DFT results

VCr₇(100) surface (I4/mmm), 10.0 Å slab by r²SCAN → work function 4.85 eV
Ti₂PtSi₂(100) surface (P4/mbm), 12.4 Å slab by MGGAC → work function 4.05 eV
W2SeTe3 (Pm), sheet, 1 layer by rVV10 (remark: doubtful) → work function 4.47 eV
K₂AlF₆(101̄0) surface (P3̄m1), 9.7 Å slab by SG4 → work function 7.15 eV
TaNbW2 (Fm-3m), (110) surface, 6.8 Å film by HISS → work function 4.99 eV
CaIn₂Ga₂(100) surface (I4/mmm), 9.1 Å slab by mTASK → work function 3.68 eV
NpIrSn(101̄0) surface (P6̄2m), 6.3 Å slab by PBEsol+SOC → work function 3.34 eV
ScNbGe(001) surface (P4/nmm), 7.4 Å slab by AM05 → work function 2.03 eV
Hf₃TaRh₂(110) surface (P4/mmm), 4.6 Å slab by PBEsol → work function 3.99 eV
TaW₂Mo(110) surface (P4mm), 9.0 Å slab by r²SCAN → work function 4.71 eV
SrAuP, thin (100)-oriented layer, ≈8-Å-thick layer with the outermost Au substituted by Hg, indices in the ordered crystal's lattice basis by HSE12+SOC (remark: doubtful: this k-mesh is coarse for a metal) → work function 3.15 eV
Nb5W4Mo (P4/mmm), (101) surface, 9.4 Å film by HSE06 → work function 3.88 eV
VSiSb(100) surface (P4/nmm), 3.5 Å slab by PBEsol → work function 4.42 eV
InSb₂Se (R3m), nanosheet, 2-layer-thick film by HSE06+D3(BJ) (remark: doubtful) → work function 5.31 eV
SrRh2Ga2 (I4/mmm), (100) surface, 8.6 Å film by HSE06 → work function 3.54 eV
NbCo(101̄0) surface (P6₃/mmc), 8.6 Å slab by BEEF-vdW → work function 4.52 eV